Calculated properties

formula; space group; system; functional; electron affinity χ [eV]
magnesium gold phosphide (MgAuP); P3m1; (11-20)-oriented surface, 8.2 Å slab; r2SCAN; 3.98